First-principles data

Formula	Symmetry	System	Method	Result
trigonal Te	P3121	-	LDA	lowest optical phonon frequency at Γ (imaginary shown as negative) 79.24 1/cm
AlB2-type TaB2	P6/mmm	+1.5% biaxial strain in the (0001) plane, other dimensions held	GGA-PBE	lowest optical phonon frequency at Γ (imaginary shown as negative) 376.6 1/cm
GeSi7	Pmm2, #25	at p = 1 GPa	Tersoff (force field)	lowest optical phonon frequency at Γ (imaginary shown as negative) 136.7 1/cm
Sn2GeSiO8	Cmmm, #65	-0.5% biaxial strain parallel to (010)	GGA-PBEsol	lowest optical phonon frequency at Γ (imaginary shown as negative) 117.2 1/cm; mean high-frequency relative permittivity 4.297; long-wavelength index of refraction (isotropic average) 2.073
HfZrO4	P-4m2	-1% biaxial strain in the (001) plane	SevenNet-0+D3(BJ) (machine-learned potential)	lowest optical phonon frequency at Γ (imaginary shown as negative) 81.08 1/cm
Sr6N2BiSb	Fm-3m	-	GGA-PBE	lowest optical phonon frequency at Γ (imaginary shown as negative) 31.77 1/cm
InSe	I4/mcm, #140	lattice fixed to that of InTe	r2SCAN+SOC	lowest optical phonon frequency at Γ (imaginary shown as negative) -45.73 1/cm
BaCa2PbO	P4/mmm, #123	+1% biaxial strain parallel to (100)	GGA-PBE	lowest optical phonon frequency at Γ (imaginary shown as negative) 38.25 1/cm